Computed values

Within r2SCAN + transition-state theory with a kT/h prefactor, a threefold-coordinated C atom with one dangling bond and three Si neighbours, near the interface between SiO2 and the polar (0001) and (000-1) faces of 4H-SiC (model no. 4) (0.8 Å into the 4H-SiC from interface 2, the C face, (000-1), of 4H-SiC against SiO2, total charge 0, reaction: C• + H2 → C-H + H) (remark: one path at one site in one model; the same calculation in HSE06 missed its lab check) is found to have a decadic logarithm of the forward rate constant in 1/s, corrected for zero-point energy, at 125 °C of 6.8, a decadic logarithm of the forward rate constant in 1/s, corrected for zero-point energy, at 400 °C of 9.5, a log10 k_−1 (k_−1 in s⁻¹, reverse step, ZPE-corrected) at 125 °C of 7.0 and a log10 k_−1 (k_−1 in s⁻¹, reverse step, ZPE-corrected) at 400 °C of 9.7. Within r2SCAN+rVV10 + transition-state theory with a kT/h prefactor, a normal Si-Si bond near the interface between nitrided SiO2 and Si(001) (1.2 Å into the Si from interface 1, total charge 0, reaction: Si-Si + H2S → Si-SH + H-Si) (remark: one path at one site in one model; not checked against measurements) is found to have a decadic logarithm of the forward rate constant in 1/s, corrected for zero-point energy, at 125 °C of -8.6, a decadic logarithm of the forward rate constant in 1/s, corrected for zero-point energy, at 400 °C of 0.4, a log10 k_−1 (k_−1 in s⁻¹, reverse step, ZPE-corrected) at 125 °C of 1.8 and a log10 k_−1 (k_−1 in s⁻¹, reverse step, ZPE-corrected) at 400 °C of 6.6.